First-principles data

Compound & Case & Method & Remark & Initial-state Zn 1s binding-energy shift (relative to its element's mean in the defect-free film) [eV] & Initial-state Zn 1s binding-energy shift (relative to the same atom without the defect) [eV] \\
\hline
InGaZnO$_4$ in the amorphous phase & Zn atom (bonded to 5 O; 2.86 Å from the defect) at interstitial H (charge -1; as a hydroxyl; nearest metals Ga at 2.4 Å, Ga at 2.6 Å, Zn at 2.9 Å, In at 2.9 Å and Zn at 3.0 Å) & DFT-r2SCAN & not checked against measurements; a learned potential made the glass; it may ionize in a larger cell; metals trap two of the electrons, and in HSE06 such forms are almost never as stable as charge +1; includes a lasting rearrangement of the glass; without the cell's charged background, about 0.2 eV higher per unit of positive charge; with the core hole its sign may differ & -0.07 & 0.09 \\